* Si0.5Ge0.5(100)-(2×1), with one H on each dimer atom, then modified (added HF: 1.6 per nm²), recoil ejection of GeH2 from the surface, kick along the outward normal to the group GeH2 as a whole, which has 1 Ge-Ge and 1 Ge-Si bonds to the surface and whose Ge lies 1.34 Å below the highest atom, 1.22 nm² cell at 0 K, one trajectory after a recoil of 5.498 eV: r²SCAN molecular dynamics rise of the GeH2 (at 14.8 fs) 0.54 Å, rise of the GeH2 (at 29.8 fs) 1.02 Å, rise of the GeH2 (at 49.3 fs) 1.5 Å, rise of the GeH2 (at 80.8 fs) 2.01 Å, rise of the GeH2 (at 131.8 fs) 2.51 Å